Simulation summary

r2SCAN meta-GGA predicts that Al4Eu (space group I4/mmm) has a bulk modulus of 61 GPa. r2SCAN+rVV10 gives NiMnF8 (space group P2/c) a bulk modulus of 45 GPa. r2SCAN+rVV10 predicts that VHg10Tl3K6S20 (space group C2) has a bulk modulus of 24 GPa. r2SCAN meta-GGA predicts that KCo7AlAs24 (space group R3) has a bulk modulus of 111 GPa. r2SCAN+rVV10 predicts that ReBiO5 (space group P-1) has a bulk modulus of 35 GPa. r2SCAN meta-GGA predicts that chalcopyrite BeSiN2 (space group I-42d) has a bulk modulus of 236 GPa. r2SCAN meta-GGA predicts that Cr2GeO6 (space group Pmn21) has a bulk modulus of 253 GPa. r2SCAN+rVV10 gives Tc2W2O13 (space group P-1) a bulk modulus of 44 GPa. r2SCAN+rVV10 gives KSr7Bi3Te3 (space group R3) a bulk modulus of 31 GPa. r2SCAN meta-GGA predicts that PbIr8ThSr2Ge2Si6 (space group P4/mmm) has a bulk modulus of 124 GPa. r2SCAN+rVV10 gives NaAlI4 (space group Pnma) a bulk modulus of 11 GPa. r2SCAN meta-GGA gives CoO2 (space group Fd-3m) a bulk modulus of 115 GPa. r2SCAN meta-GGA gives Zr3MgN4 (space group P63/mmc) a bulk modulus of 220 GPa. r2SCAN+rVV10 predicts that ordered Mg0.75Hg0.25Te (space group P-43m) has a bulk modulus of 40 GPa. r2SCAN meta-GGA gives MgHgGeSiAsP3 (space group P1) a bulk modulus of 74 GPa. r2SCAN meta-GGA predicts that Sc2Ba3H6O3 (space group R-3c) has a bulk modulus of 52 GPa. r2SCAN meta-GGA gives BeZnS2 (space group Pmc21) a bulk modulus of 86 GPa. r2SCAN+rVV10 gives Be2Mg2Te3Se (space group C2) a bulk modulus of 52 GPa. r2SCAN+U gives WCu2O4 (space group Cmc21) a bulk modulus of 94 GPa. r2SCAN meta-GGA predicts that Cd3Pt5Mn2 (space group P4/mmm) has a bulk modulus of 165 GPa. DFT (PBEsol) predicts that TeO2 (space group I41/a) has a bulk modulus of 38 GPa. Measurements on TeO2 (tetragonal, P41212) find a bulk modulus of 44.4 GPa. r2SCAN meta-GGA gives Au2Ti4SiC2 (space group P63/mmc) a bulk modulus of 164 GPa. r2SCAN meta-GGA gives TaCaNa2As3 (space group Pnma) a bulk modulus of 37 GPa. r2SCAN+rVV10 predicts that Ga12SbP11 (space group Cm) has a bulk modulus of 86 GPa. r2SCAN meta-GGA predicts that YFe4P12 (space group Im-3) has a bulk modulus of 166 GPa. Measurements on it find a bulk modulus of 144 GPa (filled skutterudite). r2SCAN meta-GGA predicts that CdAg3O4 (space group P-43n) has a bulk modulus of 138 GPa. r2SCAN meta-GGA gives Rh3RuCsGeAs2 (space group Cmmm) a bulk modulus of 61 GPa. r2SCAN meta-GGA predicts that BiCa2Cl (space group I41/amd) has a bulk modulus of 29 GPa. r2SCAN meta-GGA predicts that Zr2HfPS4 (space group R-3m) has a bulk modulus of 33 GPa. r2SCAN meta-GGA gives Ga14Zn6Cu31 (space group R3m) a bulk modulus of 133 GPa. r2SCAN meta-GGA gives RuScLaBaSiO3 (space group P4/nmm) a bulk modulus of 123 GPa. r2SCAN meta-GGA gives Al4Ru4ZrSc (space group Cmmm) a bulk modulus of 178 GPa.